DFT results

According to r2SCAN, Ca3IrO6 (space group P21/c, no. 14) has a crystal density of 5.31 g/cm^3, an energy relative to competing phases of -46 meV per atom and an E_coh of 5.40 eV per atom.